At the vdW-DF2 level, Co-site Pt (PtCo) (site 2 of 3) in orthorhombic Ti₆Co₅Cu (Immm, no. 71) (sublattice concentration 1/10) shows a density of states within about 0.4 eV of the Fermi level of 1.193 states/eV per atom, a spin polarisation near the Fermi level of 15.55 %, a net spin moment of the cell of 7.113 μB and a largest spin moment on one atom of 0.888 μB. According to rSCAN, Ti4CN3 (Cmmm) has a density of states within about 0.4 eV of the Fermi level of 0.352 states/eV per atom. At the r2SCAN level, Cu-site Ta (TaCu) in hexagonal Cu₃Sn (P6₃/mmc, no. 194) (sublattice concentration 1/18) shows a density of states within about 0.4 eV of the Fermi level of 0.316 states/eV per atom. According to r2SCAN, Zr12AlGaO2 (R-3) has a density of states within about 0.4 eV of the Fermi level of 0.813 states/eV per atom and an energy of mixing from Zr6AlO and Zr6GaO in the R-3 structure of 0.300 meV/atom.